DFT results

GGA-PBEsol gives HfTa2CN2 (I4mm, no. 107) a formation energy per atom of -1.21 eV atom⁻¹.
evGW0@r²SCAN gives Zn8SeTe7 (P-42m) a computed min. direct gap of 2.553 eV.